Relaxed structures from a DFT study of Zn on Al's site at the Al core of the 30° Shockley partial in AlSb (F-43m)

They can include metastable forms and reference structures, such as a clean host or a free molecule. Learned potentials proposed many of the starting structures, and made any amorphous part.

The defect in the dipole's cell (Al287Sb288Zn, charge +1), relaxed in r2SCAN:
576
Lattice="23.3494 -21.4254 1.0394 22.1577 21.4254 -0.9375 0 0 17.4789" pbc="T T T"
Sb 13.611 10.249 -0.398
Al 16.152 11.138 -0.264
Al 31.293 11.137 -0.324
Sb 18.729 6.684 -0.208
Sb 26.309 6.67 -0.169
Al 21.256 7.567 -0.171
Al 28.819 7.564 -0.231
Sb 21.226 10.24 -0.191
Sb 28.788 10.232 -0.238
Al 23.749 11.126 -0.185
Sb 16.172 13.817 -0.243
Sb 23.75 13.8 -0.152
Al 18.709 14.702 -0.164
Al 26.268 14.69 -0.183
Sb 23.871 3.105 -0.079
Al 18.8 4.013 -0.132
Al 26.381 4 -0.105
Sb 18.772 17.381 -0.077
Sb 26.296 17.364 -0.104
Al 21.313 18.277 -0.048
Sb 14.118 -0.488 0.138
Sb 21.502 -0.451 0.072
Al 24.015 0.435 0.063
Al 16.573 0.458 0.053
Al 21.651 -3.121 0.191
Al 14.142 -3.168 0.299
Al 29.282 -3.131 0.266
Sb 31.91 -7.575 0.423
Sb 34.484 -3.918 0.404
Al 11.683 -6.864 0.497
Al 34.432 -6.607 0.52
Sb 11.711 -4.236 0.506
Sb 9.136 -7.634 0.643
Al 6.64 -3.15 0.768
Zn 37.024 -3.191 0.853
Sb 6.692 -0.458 0.927
Al 4.242 0.484 1.036
Sb 37.348 -0.528 1.208
Sb 44.879 -0.465 1.161
Al 42.377 0.442 1.22
Sb 4.607 3.14 1.313
Al 7.176 4.009 1.391
Sb 7.237 6.688 1.494
Al 37.645 4.125 1.56
Sb 37.633 6.775 1.633
Al 35.141 0.727 1.696
Al 9.79 7.544 1.703
Sb 12.44 3.073 1.826
Sb 35.114 3.33 1.794
Al 32.588 7.614 1.816
Sb 32.572 10.274 1.839
Al 12.343 11.175 1.761
Sb 14.91 6.681 1.871
Sb 30.092 6.691 1.949
Sb 17.427 10.246 1.933
Sb 10.434 -0.668 1.994
Al 14.968 4.005 1.956
Al 30.138 4.023 2
Sb 22.524 6.673 2.022
Al 17.446 7.57 1.962
Al 25.042 7.561 2.013
Sb 25.009 10.232 1.996
Al 19.959 11.132 1.991
Al 27.525 11.118 1.953
Sb 19.973 13.808 2.021
Sb 27.518 13.788 1.984
Al 22.5 14.697 2.043
Sb 20.077 3.114 2.075
Sb 27.65 3.105 2.085
Al 22.597 4.002 2.091
Sb 22.555 17.374 2.128
Al 25.079 18.28 2.108
Sb 25.327 -0.458 2.245
Sb 32.863 -0.452 2.243
Al 27.84 0.436 2.216
Al 22.924 -17.39 2.347
Sb 17.735 -0.449 2.297
Al 12.82 0.448 2.255
Al 20.242 0.447 2.253
Sb 20.402 -18.3 2.377
Sb 22.994 -14.713 2.434
Al 25.523 -13.823 2.448
Sb 22.935 -4.011 2.383
Al 17.88 -3.121 2.406
Al 25.458 -3.13 2.392
Al 17.993 -13.786 2.49
Sb 17.983 -11.12 2.526
Sb 25.55 -11.144 2.482
Al 28.083 -10.261 2.532
Al 20.502 -10.239 2.48
Sb 20.475 -7.568 2.465
Sb 28.079 -7.579 2.506
Al 15.422 -6.702 2.547
Al 22.997 -6.684 2.452
Sb 15.378 -4.029 2.499
Sb 30.58 -4.006 2.495
Al 33.133 -3.141 2.526
Al 30.616 -6.693 2.583
Al 10.398 -3.282 2.616
Sb 33.166 -11.185 2.692
Al 12.936 -10.281 2.669
Sb 12.921 -7.621 2.707
Sb 35.716 -7.554 2.735
Al 7.87 -6.755 2.838
Sb 7.884 -4.092 2.9
Al 38.266 -6.686 2.979
Sb 38.302 -4.016 3.023
Al 8.157 0.457 2.997
Al 40.844 -3.165 3.16
Sb 3.073 -0.463 3.229
Al 0.581 0.456 3.286
Sb 41.064 -0.47 3.374
Al 38.588 0.512 3.385
Sb 8.501 3.081 3.56
Sb 38.808 3.168 3.731
Al 36.38 7.617 3.849
Al 11.078 3.909 3.944
Sb 11.075 6.612 3.918
Al 33.82 4.133 4.007
Sb 33.851 6.779 4
Al 13.609 7.552 4.031
Sb 13.611 10.246 3.971
Al 31.305 11.144 4.036
Al 28.823 7.575 4.138
Sb 28.794 10.244 4.128
Al 16.151 11.132 4.109
Sb 16.172 13.813 4.13
Sb 16.257 3.113 4.182
Sb 31.38 3.141 4.205
Al 18.791 4.001 4.24
Sb 18.723 6.675 4.162
Sb 26.315 6.674 4.196
Al 21.252 7.562 4.199
Sb 21.228 10.237 4.176
Al 23.752 11.127 4.184
Sb 23.764 13.803 4.215
Al 18.709 14.699 4.208
Al 26.284 14.697 4.185
Sb 23.874 3.108 4.285
Al 26.38 4.003 4.261
Sb 18.772 17.379 4.296
Sb 26.339 17.376 4.261
Al 21.305 18.277 4.325
Sb 21.542 -0.455 4.425
Sb 29.082 -0.467 4.442
Al 24.045 0.439 4.41
Al 16.41 0.45 4.449
Al 31.564 0.485 4.397
Sb 24.164 -18.292 4.526
Al 26.702 -17.387 4.545
Al 19.174 -17.377 4.579
Sb 26.78 -14.712 4.637
Al 21.742 -13.812 4.626
Sb 24.264 -7.576 4.646
Sb 19.152 -4.017 4.587
Sb 26.738 -4.02 4.601
Al 21.663 -3.125 4.558
Al 29.269 -3.141 4.646
Sb 13.881 -0.469 4.564
Sb 19.22 -14.702 4.663
Al 29.32 -13.83 4.708
Sb 21.755 -11.137 4.662
Sb 29.357 -11.147 4.73
Al 16.723 -10.251 4.724
Al 24.281 -10.252 4.663
Sb 16.698 -7.583 4.716
Al 19.211 -6.689 4.652
Al 26.794 -6.698 4.676
Al 14.099 -3.138 4.672
Sb 14.213 -11.156 4.821
Sb 31.911 -7.57 4.797
Sb 34.471 -3.939 4.8
Al 31.899 -10.265 4.851
Al 11.624 -6.691 4.873
Al 34.451 -6.649 4.895
Sb 11.591 -3.996 4.888
Sb 9.129 -7.616 5.008
Al 6.707 -3.157 5.131
Al 37.058 -3.167 5.216
Sb 6.971 -0.475 5.237
Al 4.44 0.453 5.367
Sb 44.792 -0.462 5.536
Sb 37.337 -0.471 5.575
Al 42.291 0.455 5.595
Sb 4.638 3.125 5.672
Al 7.195 4 5.74
Sb 7.248 6.682 5.851
Al 37.637 4.116 5.958
Sb 37.627 6.768 6.025
Al 9.796 7.543 6.066
Al 12.346 11.163 6.134
Al 35.091 0.713 6.151
Sb 12.401 3.046 6.219
Sb 35.106 3.319 6.191
Sb 14.899 6.662 6.245
Al 32.578 7.625 6.204
Sb 32.568 10.282 6.206
Al 14.947 3.979 6.335
Sb 30.082 6.698 6.321
Al 17.439 7.555 6.333
Sb 17.427 10.233 6.301
Al 27.525 11.113 6.324
Sb 20.084 3.113 6.441
Al 30.117 4.032 6.392
Sb 22.527 6.671 6.389
Al 25.045 7.557 6.381
Sb 25.01 10.228 6.365
Al 19.96 11.124 6.358
Sb 19.979 13.802 6.385
Sb 27.514 13.781 6.358
Al 22.506 14.696 6.406
Sb 27.632 3.107 6.457
Al 22.602 4 6.46
Sb 22.567 17.373 6.486
Al 25.09 18.285 6.462
Sb 17.764 -0.455 6.598
Sb 25.284 -0.464 6.62
Sb 32.817 -0.47 6.632
Al 20.264 0.446 6.585
Al 27.783 0.437 6.6
Al 22.912 -17.388 6.719
Sb 20.383 -18.295 6.754
Sb 22.986 -14.713 6.805
Al 25.515 -13.818 6.819
Sb 20.47 -7.571 6.842
Al 22.991 -6.69 6.825
Sb 15.38 -4.036 6.839
Sb 22.927 -4.017 6.758
Al 17.881 -3.126 6.76
Al 25.447 -3.135 6.766
Al 12.669 0.429 6.807
Al 17.988 -13.791 6.867
Sb 17.979 -11.125 6.903
Sb 25.545 -11.142 6.852
Al 28.081 -10.262 6.905
Al 20.498 -10.243 6.854
Sb 28.076 -7.582 6.877
Al 15.427 -6.708 6.902
Sb 30.574 -4.015 6.871
Al 33.122 -3.146 6.941
Al 12.934 -10.286 7.005
Sb 12.924 -7.627 7
Al 30.613 -6.701 6.96
Sb 33.167 -11.186 7.061
Sb 35.713 -7.565 7.121
Al 7.866 -6.766 7.217
Al 10.374 -3.278 7.191
Al 38.259 -6.7 7.346
Sb 7.864 -4.107 7.306
Sb 38.298 -4.009 7.449
Al 40.863 -3.145 7.528
Sb 3.109 -0.454 7.516
Al 0.608 0.458 7.592
Al 8.002 0.485 7.551
Sb 10.371 -0.662 7.808
Sb 41.016 -0.458 7.772
Al 38.513 0.487 7.893
Sb 8.464 3.112 7.95
Sb 38.787 3.153 8.128
Al 36.362 7.638 8.232
Al 11.057 3.924 8.325
Sb 11.066 6.622 8.291
Sb 13.612 10.244 8.344
Al 33.822 4.116 8.423
Sb 33.843 6.771 8.373
Al 13.606 7.551 8.402
Al 31.292 11.137 8.406
Sb 16.279 3.112 8.549
Sb 18.732 6.679 8.53
Al 28.816 7.565 8.518
Sb 21.229 10.236 8.546
Sb 28.787 10.233 8.501
Al 16.154 11.128 8.472
Sb 16.181 13.812 8.491
Sb 31.369 3.141 8.572
Al 18.803 4.009 8.607
Al 26.376 3.999 8.643
Sb 26.307 6.669 8.57
Al 21.259 7.563 8.568
Al 23.752 11.123 8.554
Sb 23.755 13.798 8.585
Al 18.721 14.696 8.571
Al 26.271 14.689 8.555
Sb 26.3 17.363 8.633
Sb 23.868 3.104 8.66
Sb 18.788 17.375 8.655
Al 21.326 18.28 8.685
Sb 21.498 -0.452 8.806
Sb 29.038 -0.469 8.797
Al 24.01 0.434 8.793
Al 16.577 0.457 8.792
Al 31.509 0.481 8.769
Sb 24.172 -18.292 8.884
Al 26.711 -17.391 8.899
Al 21.647 -3.123 8.929
Sb 14.121 -0.488 8.878
Al 19.154 -17.386 8.959
Sb 19.213 -14.711 9.039
Sb 26.783 -14.715 8.996
Al 21.735 -13.819 9
Sb 21.753 -11.143 9.033
Al 24.278 -10.257 9.035
Sb 24.261 -7.582 9.016
Al 19.198 -6.684 9.024
Al 26.79 -6.701 9.048
Sb 19.134 -4.011 8.959
Sb 26.732 -4.025 8.97
Al 14.143 -3.168 9.038
Al 29.259 -3.138 9.022
Al 29.326 -13.841 9.071
Sb 29.358 -11.156 9.099
Al 16.71 -10.245 9.097
Sb 16.681 -7.575 9.09
Sb 14.19 -11.123 9.194
Al 31.899 -10.27 9.223
Sb 31.909 -7.575 9.173
Al 11.684 -6.865 9.235
Sb 11.712 -4.236 9.244
Sb 34.466 -3.938 9.197
Al 34.445 -6.646 9.278
Sb 9.136 -7.633 9.376
Al 6.643 -3.151 9.504
Al 37.029 -3.076 9.633
Sb 6.694 -0.459 9.661
Al 4.244 0.484 9.768
Sb 44.874 -0.461 9.877
Al 42.371 0.45 9.935
Sb 37.164 -0.401 10.046
Sb 4.609 3.14 10.05
Al 7.177 4.008 10.13
Sb 7.238 6.687 10.234
Al 37.577 4.095 10.348
Sb 37.621 6.753 10.389
Al 9.79 7.542 10.444
Al 12.346 11.161 10.507
Sb 12.441 3.072 10.566
Sb 35.072 3.265 10.569
Sb 14.912 6.679 10.611
Al 32.571 7.642 10.567
Sb 32.564 10.296 10.576
Sb 10.434 -0.669 10.733
Al 14.969 4.003 10.695
Sb 30.086 6.688 10.695
Al 17.449 7.564 10.699
Sb 17.432 10.239 10.667
Sb 25.01 10.231 10.737
Al 19.962 11.128 10.727
Al 27.526 11.119 10.695
Sb 27.518 13.788 10.724
Sb 20.078 3.113 10.817
Sb 27.644 3.107 10.833
Al 22.598 4 10.835
Al 30.141 4.016 10.784
Sb 22.525 6.671 10.763
Al 25.044 7.559 10.756
Sb 19.979 13.804 10.758
Al 22.505 14.696 10.779
Al 25.084 18.28 10.844
Sb 32.734 -0.467 10.935
Sb 22.562 17.373 10.862
Sb 25.287 -0.464 10.988
Sb 17.739 -0.448 11.037
Al 12.821 0.447 10.994
Al 20.248 0.447 10.994
Al 27.787 0.436 10.977
Sb 20.398 -18.298 11.117
Al 22.921 -17.391 11.083
Sb 22.924 -4.017 11.122
Al 17.881 -3.12 11.146
Al 25.444 -3.135 11.134
Sb 22.991 -14.716 11.173
Al 17.976 -13.796 11.238
Al 25.52 -13.826 11.187
Sb 25.545 -11.15 11.221
Al 20.496 -10.245 11.22
Sb 20.469 -7.574 11.205
Sb 28.069 -7.59 11.247
Al 22.989 -6.69 11.192
Sb 15.379 -4.027 11.238
Sb 30.559 -4.024 11.241
Sb 17.977 -11.129 11.267
Al 28.078 -10.268 11.273
Al 15.422 -6.7 11.287
Al 30.603 -6.704 11.333
Al 33.086 -3.103 11.31
Sb 33.166 -11.187 11.435
Al 12.933 -10.276 11.413
Sb 12.921 -7.616 11.447
Al 10.398 -3.282 11.355
Al 35.051 0.72 11.363
Sb 35.718 -7.567 11.493
Al 7.871 -6.756 11.575
Sb 7.884 -4.092 11.639
Al 38.268 -6.709 11.708
Al 8.155 0.455 11.735
Sb 38.325 -4.026 11.785
Al 40.887 -3.151 11.89
Sb 3.076 -0.462 11.959
Al 0.584 0.458 12.01
Sb 41.139 -0.475 12.104
Al 38.647 0.408 12.186
Sb 8.499 3.079 12.299
Sb 38.806 3.106 12.468
Al 36.366 7.626 12.593
Al 11.077 3.907 12.683
Sb 11.074 6.61 12.658
Sb 33.83 6.825 12.742
Sb 13.612 10.241 12.716
Al 33.863 4.188 12.763
Al 13.609 7.548 12.772
Al 16.154 11.125 12.84
Al 31.301 11.153 12.78
Sb 16.257 3.113 12.922
Sb 31.427 3.108 12.941
Sb 18.724 6.676 12.903
Sb 26.315 6.674 12.941
Al 21.252 7.563 12.94
Al 28.824 7.575 12.883
Sb 21.228 10.238 12.918
Sb 28.793 10.245 12.871
Al 23.752 11.128 12.925
Sb 16.178 13.803 12.86
Al 18.713 14.694 12.943
Al 26.283 14.699 12.925
Sb 23.875 3.108 13.031
Al 18.792 4.002 12.981
Al 26.383 4.002 13.011
Sb 23.762 13.805 12.956
Sb 18.78 17.37 13.033
Sb 26.336 17.378 13.003
Al 31.525 0.415 13.143
Al 21.311 18.275 13.059
Sb 21.541 -0.454 13.174
Sb 29.029 -0.466 13.188
Al 24.043 0.439 13.168
Al 16.413 0.451 13.189
Sb 24.166 -18.291 13.26
Al 19.151 -17.392 13.318
Al 26.703 -17.387 13.282
Sb 19.152 -4.016 13.328
Sb 26.724 -4.028 13.338
Al 21.662 -3.124 13.3
Sb 13.882 -0.467 13.303
Sb 19.216 -14.714 13.402
Sb 26.781 -14.712 13.375
Al 21.736 -13.819 13.366
Al 29.321 -13.828 13.448
Sb 21.751 -11.143 13.402
Al 24.276 -10.257 13.402
Sb 24.257 -7.582 13.385
Al 19.211 -6.687 13.393
Al 26.785 -6.703 13.417
Al 14.1 -3.136 13.412
Al 29.247 -3.134 13.388
Sb 29.359 -11.146 13.47
Al 16.723 -10.246 13.464
Sb 16.699 -7.579 13.456
Sb 31.918 -7.564 13.538
Sb 34.486 -3.913 13.543
Sb 14.215 -11.148 13.561
Al 31.901 -10.26 13.594
Al 11.624 -6.687 13.614
Al 34.454 -6.622 13.643
Sb 11.59 -3.992 13.628
Sb 9.127 -7.608 13.749
Al 6.705 -3.159 13.872
Al 37.089 -3.133 13.992
Sb 6.966 -0.475 13.976
Al 35.127 0.709 13.993
Al 4.433 0.452 14.106
Sb 44.832 -0.467 14.272
Al 42.343 0.45 14.333
Sb 37.448 -0.486 14.397
Sb 4.635 3.124 14.411
Al 7.193 3.999 14.48
Sb 7.247 6.681 14.591
Al 37.616 4.102 14.669
Sb 37.634 6.759 14.75
Al 9.795 7.544 14.805
Sb 35.132 3.236 14.876
Al 32.571 7.647 14.943
Al 12.344 11.174 14.872
Sb 12.4 3.046 14.959
Sb 14.898 6.662 14.986
Sb 17.423 10.238 15.041
Sb 32.564 10.3 14.954
Al 14.946 3.98 15.075
Al 30.147 4.014 15.101
Sb 22.526 6.673 15.132
Sb 30.088 6.688 15.06
Al 17.437 7.559 15.072
Al 25.044 7.559 15.122
Sb 25.008 10.23 15.106
Al 19.956 11.127 15.098
Al 27.524 11.115 15.065
Sb 19.974 13.804 15.129
Sb 27.512 13.784 15.1
Al 22.501 14.697 15.147
Sb 20.083 3.115 15.184
Sb 27.65 3.107 15.201
Al 22.601 4.002 15.202
Sb 22.56 17.375 15.229
Al 25.084 18.285 15.204
Sb 17.764 -0.454 15.341
Sb 32.987 -0.407 15.274
Al 20.264 0.448 15.331
Sb 25.295 -0.461 15.38
Al 27.798 0.436 15.364
Sb 20.394 -18.296 15.484
Al 22.916 -17.387 15.455
Sb 22.99 -14.711 15.542
Sb 22.929 -4.015 15.5
Al 17.882 -3.124 15.501
Al 25.449 -3.132 15.508
Al 12.667 0.429 15.546
Al 17.988 -13.791 15.601
Al 25.518 -13.816 15.558
Sb 17.983 -11.123 15.641
Sb 25.548 -11.139 15.59
Al 28.082 -10.257 15.644
Al 20.5 -10.241 15.592
Sb 20.472 -7.569 15.582
Sb 28.08 -7.577 15.613
Al 15.428 -6.704 15.641
Al 22.993 -6.688 15.566
Sb 15.381 -4.033 15.579
Sb 30.584 -3.998 15.589
Al 12.934 -10.278 15.742
Sb 12.924 -7.621 15.74
Al 30.616 -6.683 15.696
Al 33.122 -3.078 15.667
Sb 33.168 -11.186 15.8
Sb 35.718 -7.557 15.86
Al 10.372 -3.278 15.932
Al 7.865 -6.766 15.961
Sb 7.862 -4.106 16.049
Al 38.272 -6.693 16.071
Sb 38.305 -4.037 16.187
Al 40.847 -3.164 16.258
Sb 3.111 -0.454 16.263
Al 0.61 0.456 16.345
Al 7.998 0.484 16.291
Sb 10.368 -0.661 16.547
Sb 41.111 -0.48 16.511
Al 38.644 0.489 16.588
Sb 8.461 3.111 16.69
Sb 38.819 3.16 16.828
Al 36.371 7.643 16.946
Sb 11.065 6.623 17.03
Al 11.055 3.925 17.065
Al 33.859 4.106 17.054
Sb 33.858 6.764 17.091
Al 13.604 7.556 17.141
Sb 16.277 3.113 17.289
Sb 31.406 3.139 17.298
Al 31.653 0.479 17.426
Sb 29.144 -0.456 17.534
Sb 24.171 -18.293 17.625
Al 26.71 -17.392 17.64
Al 19.174 -17.376 17.69
Sb 26.783 -14.716 17.736
Al 21.744 -13.811 17.737
Sb 19.137 -4.009 17.7
Sb 26.749 -4.014 17.707
Sb 19.226 -14.702 17.771
Al 29.325 -13.841 17.81
Sb 29.357 -11.157 17.837
Sb 21.76 -11.136 17.772
Al 16.714 -10.241 17.832
Al 24.285 -10.249 17.774
Sb 16.684 -7.572 17.829
Sb 24.27 -7.573 17.755
Al 19.2 -6.682 17.764
Al 26.8 -6.691 17.784
Sb 14.194 -11.118 17.928
Al 31.895 -10.267 17.96
